Computed values

Q: What does r²SCAN+D3(BJ) give for a nanosheet of Ni2SnTe2 (bilayer, parallel stacking, Te over Te)?
A: The work function φ is 5.00 eV.